DFT results

Q: What does DFT-PBEsol give for Ti$_{6}$Sn$_{2}$O (0001) (P-3m1) (4.7 Å thick)?
A: The surface energy is 1.9 J/m².